Within PBEsol, polar Pca2₁ ZrO₂ with cation-site fractions of 12.5% Sc and 6.25% W (σ = 0, Zr₂₆Sc₄W₂O₆₄ SQS (one configuration), monodomain, direction 1 = longest axis, direction 3 = +P defined from the fluorite structure) (remark: not checked against measurements) is found to have an e33 of -1.78 C/m2, an e31 of -2.24 C/m2, an e32 of -2.03 C/m2, an e15 of -0.40 C/m2 and an e24 of 0.69 C/m2. HfO₂ in the polar orthorhombic Pca2_1 structure with S substituted on 6.25% of the anion sites (zero stress, Hf₃₂O₆₀S₄ supercell, single domain, axis 1 ∥ long axis, axis 3 ∥ P (fluorite reference)) was studied in HSE06 (remark: not checked against measurements), where its e33 equals -1.65 C/m2, its e31 equals -1.47 C/m2, its e32 equals -1.69 C/m2, its e15 equals -0.35 C/m2 and its e24 equals 0.43 C/m2. Within PBEsol, polar orthorhombic (space group No. 29) HfO₂ co-substituted with Al (3.12% of cation sites) and Sc (3.12% of cation sites) plus compensating O-site vacancies (1.56% of O sites) (σ = 0, Hf₃₀AlScO₆₃ SQS (one configuration), monodomain, direction 1 = longest axis, direction 3 = +P defined from the fluorite structure) (remark: not checked against measurements) is found to have an e33 of -1.45 C/m2, an e31 of -1.31 C/m2, an e32 of -1.26 C/m2, an e15 of -0.14 C/m2 and an e24 of 0.63 C/m2. polar orthorhombic (Pca21) ZrO₂ with Sn on 6.25% of the cation sites (single-domain (001) epitaxial film at 0% in-plane biaxial strain, single Zr₃₀Sn₂O₆₄ SQS, 1 ∥ long axis, 3 ∥ polarization defined relative to the fluorite phase) was studied in PBEsol (remark: not checked against measurements), where its e33 equals -1.89 C/m2, its e31 equals -2.22 C/m2, its e32 equals -2.01 C/m2, its e15 equals -0.34 C/m2 and its e24 equals 0.67 C/m2. Within r²SCAN, polar orthorhombic (Pca21) ZrO2 with Al on 6.25% of the cation sites and Cl on 3.12% of the anion sites (stress-free, one quasi-random Zr30Al2O62Cl2 cell, single domain, axis 1 the long one and 3 along the polarization as counted from fluorite) (remark: not checked against measurements) is found to have an e33 of -1.86 C/m2, an e31 of -2.92 C/m2, an e32 of -2.36 C/m2, an e15 of -0.49 C/m2 and an e24 of 0.51 C/m2. polar orthorhombic (Pca21) Hf₀.₅Zr₀.₅O₂ with C on 1.56% of the anion sites and compensating vacancies on 1.56% of the O sites (σ = 0, Hf₁₆Zr₁₆CO₆₂ SQS (one configuration), monodomain, direction 1 = longest axis, direction 3 = +P defined from the fluorite structure) was studied in r²SCAN+rVV10 (remark: not checked against measurements), where its e33 equals -1.11 C/m2, its e31 equals -1.34 C/m2, its e32 equals -1.37 C/m2, its e15 equals -0.16 C/m2 and its e24 equals 0.79 C/m2. Within PBEsol, polar Pca2₁ ZrO₂ with cation-site fractions of 6.25% Mg and 12.5% Nb (σ = 0, Zr₂₆Nb₄Mg₂O₆₄ SQS (one configuration), monodomain, direction 1 = longest axis, direction 3 = +P defined from the fluorite structure) (remark: not checked against measurements) is found to have an e33 of -1.63 C/m2, an e31 of -2.16 C/m2, an e32 of -1.97 C/m2, an e15 of -0.29 C/m2 and an e24 of 0.83 C/m2. Within r²SCAN, polar Pca2₁ Hf₀.₅Zr₀.₅O₂ with cation-site fractions of 6.25% Y and 6.25% P (σ = 0, Hf₁₄Zr₁₄Y₂P₂O₆₄ SQS (one configuration), monodomain, direction 1 = longest axis, direction 3 = +P defined from the fluorite structure) (remark: not checked against measurements; functionals disagree widely) is found to have an e33 of -0.71 C/m2.